{"formula": "gas-phase reaction Hf(CF3)(NMe2)3 → Hf(CF3)(NMe2)2 + NMe2", "xc": "a collision-limit estimate on ωB97M(2)//PBE0-D3(BJ)", "remark": "not checked against measurements; a species has a lower, rearranged form", "log10 of the upper limit to the high-pressure-limit rate constant (s⁻¹) at 200 °C": -26.4, "log10 of the upper limit to the high-pressure-limit rate constant (s⁻¹) at 300 °C": -18.3, "log10 of the upper limit to the high-pressure-limit rate constant (s⁻¹) at 400 °C": -12.5}
{"formula": "Al3Ni", "sg": "Pnma", "xc": "r²SCAN + Boltzmann transport", "remark": "this method missed its lab check", "phonon-limited electrical resistivity along a at 295 K [micro-ohm cm]": 14.4, "ρph along the b axis at 295 K [micro-ohm cm]": 12.1, "electron-phonon resistivity at 295 K along [001] [micro-ohm cm]": 14.7, "average electrical resistivity over crystal directions at 295 K, phonon scattering only [micro-ohm cm]": 13.6}
{"formula": "aqueous cleavage of the Ge-S bond of Ge(OH)3-SGeH3 (a cluster model of sulfur-passivated germanium) by HCl", "case": "associative mechanism, 3 additional explicit waters, preformed etchant complex at 1 mol/L", "xc": "LC-ωPBE-D3(BJ)/SMD//B3LYP-D4", "remark": "this method missed its lab check; the change with temperature is unreliable", "log10(k_Eyring/s⁻¹) per bond at 80 °C with 1 mol/L pre-associated etchant": 0.4}
{"formula": "bixbyite In2O3", "sg": "Ia-3", "case": "Te on O's site, charge 0", "xc": "r2SCAN", "remark": "such values missed their lab check", "initial-state ΔBE(O 1s) vs. defect-free crystal (single atom at r = 2.7 Å from defect center) [eV]": -0.40, "initial-state ΔBE(O 1s) vs. defect-free crystal (single atom at r = 3.0 Å from defect center) [eV]": -0.06, "initial-state ΔBE(O 1s) vs. defect-free crystal (single atom at r = 3.1 Å from defect center) [eV]": -0.08, "initial-state O 1s core-level binding-energy shift relative to the perfect crystal (single atom 3.2 Å from the defect center, lower value of the 2 inequivalent sites at that distance) [eV]": -0.19, "O 1s BE(defective) − BE(pristine), initial state only, 2-atom mean for the higher-valued of 2 kinds of site at 3.2 Å from the defect centre [eV]": -0.11, "initial-state ΔBE(O 1s) vs. defect-free crystal (single atom at r = 3.3 Å from defect center) [eV]": 0.05}
{"formula": "Si vacancy near the SiO2/4H-SiC interface, with SiO2 on both polar faces", "case": "0.7 Å into the 4H-SiC from interface 1, the Si face, (0001), of 4H-SiC against SiO2, at a site bonded to 3 C + 1 O", "xc": "r2SCAN", "remark": "one site in one model; shallow levels aren't counted; the defect moves or rebonds away from this site; includes a wider rearrangement of the stack", "thermodynamically stable charge state with EF at the 4H-SiC valence band maximum [e]": 2, "stable charge state at the CBM of 4H-SiC [e]": -3}
{"formula": "surface decomposition of CH3C(CH2)CH3* to CH3C(CH2)CH2* + H* on the Si termination of tetragonal-phase MoSi2(112)", "xc": "RPBE//rev-vdW-DF2", "remark": "not checked against measurements", "reaction energy with each species adsorbed separately [eV]": -0.18}
{"formula": "−3.0% biaxially strained clean GaN(10-10)", "case": "reaction NH3(g) → NH2* + H* (dissociative adsorption; NH2 goes to the Ga atom and H to the N atom) at two bonded surface atoms (bare Ga and bare N), lateral cell area of 1.24 nm²", "xc": "r²SCAN+rVV10", "remark": "this method missed its lab check on barriers", "Ea from the adsorbed state [eV]": 0.93, "apparent barrier referenced to separated reactants [eV]": -0.83, "energy barrier of the reverse step [eV]": 1.70}
{"formula": "amorphous silicon oxycarbide with 9% C and no H (modelled as Si42C10O64)", "case": "one Ar atom, at one cell's lowest site, centred 3.38 Å from the nearest atom of the undisturbed glass, closest contact Ar to O 3.39 Å", "xc": "r²SCAN+rVV10", "remark": "not checked against measurements; the glass is a bond-switching model", "insertion energy (from the gas phase, negative when bound) [eV]": -0.27, "vibrational zero-point contribution to the solution energy E_sol [eV]": 0.01}
{"formula": "non-crystalline InGaZnO4", "case": "O atom (bonded to 1 Ga and 3 Zn; 3.29 Å from the defect) at interstitial H (charge -1; as H on metal; nearest metals Zn at 1.7 Å, In at 1.9 Å, Zn at 2.7 Å, In at 2.9 Å and Ga at 3.3 Å)", "xc": "HSE06 on r²SCAN geometries", "remark": "such values missed their lab check; a learned potential made the glass; usually not the lowest form at this charge; includes a lasting rearrangement of the glass", "C_Q(¹⁷O) [MHz]": -3.61}
{"formula": "MoOI3 on Mo(321)", "xc": "r²SCAN+rVV10//rev-vdW-DF2", "remark": "the same calculation in rev-vdW-DF2 missed its lab check on binding energies; a pose with a barely broken bond is lower; some starts fell apart, so it may be short-lived", "free energy of adsorption with harmonic vibrational contributions at 200 °C and 10 Pa [eV]": -6.56, "free energy of adsorption with harmonic vibrational contributions at 300 °C and 10 Pa [eV]": -6.24, "free energy of adsorption with harmonic vibrational contributions at 400 °C and 10 Pa [eV]": -5.93}
{"formula": "formation of [Co(C2H3N)(H2O)5]²⁺ from [Co(H2O)6]²⁺ and C2H3N in aqueous solution with release of H2O", "case": "ligand, in any protonation state: acetonitrile", "xc": "ωB97M-V/C-PCM//B3LYP-D4 with no outer waters", "remark": "the same calculation in ωB97M-V/SMD missed its lab check", "log₁₀ K_bind (25 °C)": -0.6}
{"formula": "Co", "sg": "P63/mmc", "case": "cleavage through a sheet of Nb on Co sites in the (0001) plane, 4.78 Nb per nm² or 1 per 4 primitive cells of the plane, neutral cell, cut between atomic planes 1.98 Å apart", "xc": "PBEsol", "maximum local magnetic moment at a rigid opening of 0.25 Å [μB]": 1.70, "maximum local magnetic moment at a rigid opening of 0.45 Å [μB]": 1.75, "maximum local magnetic moment at a rigid opening of 0.56 Å [μB]": 1.77, "maximum local magnetic moment at a rigid opening of 0.65 Å [μB]": 1.78, "maximum local magnetic moment at a rigid opening of 0.9 Å [μB]": 1.79, "maximum local magnetic moment at a rigid opening of 1.4 Å [μB]": 1.80}
{"formula": "(NH2 + H)/Si(100)-(2×1) with one pair on every dimer and all pairs oriented alike along the row", "case": "band of the bend of SiH bonded to three Si (2 modes per cell) at the reacting site after the step N-H* + SiMe3(NMe2) → N-SiMe3* + HNMe2, A_cell = 1.2 nm²", "xc": "rev-vdW-DF2", "remark": "the product may have lower forms", "ω_harm (intensity-weighted mean) [1/cm]": 590}
{"formula": "first transition state in the aqueous oxidation of the Si-Si bond of SiH3-SiH3 (a cluster model of silicon) by H2O2 with F⁻", "case": "3 further explicit waters, etchant at 1 mol/L, its parts already together, multistep oxidation; at this point: Si-O forms and 2 H transfers", "xc": "B3LYP-D4/C-PCM", "length of the Si–Si bond to the leaving group [Å]": 2.344, "imaginary-mode frequency νi (magnitude) [1/cm]": 173, "Si-O distance (forming bond) [Å]": 2.204, "∠(forming bond, bond to LG) [degrees]": 88}
{"formula": "perovskite LaScO3", "case": "(001) film at 0% biaxial strain, space group Pnma", "xc": "r²SCAN+rVV10", "remark": "not checked against measurements", "Sc-site ECoN": 6, "largest scandium shift from the ideal position [Å]": 0.00, "largest oxygen shift from the ideal position [Å]": 0.58}
{"formula": "initially bare InP(110), after adsorbing 16.3 F per nm²", "case": "1.47 nm² cell", "xc": "r²SCAN+rVV10", "remark": "a rebuilt layer, which a real surface needn't reach; from a provisional projection", "ICOHP before modification, averaged over the intact back bonds between In and lifted surface P bound to 3 added F [eV]": -5.07, "bond-averaged ICOHP after modification between a lifted surface P bound to 3 added F and the In neighbours to which it is still back-bonded [eV]": -3.06}